{"formula": "monoclinic Ba5Sb2P2", "sg": "No. 9", "xc": "hybrid DFT (HSE06)", "remark": "doubtful: it includes the strain energy of another functional's geometry", "energy of mixing from Ba5P4 and Ba5Sb4 in the Cmce structure [meV/atom]": 32.60}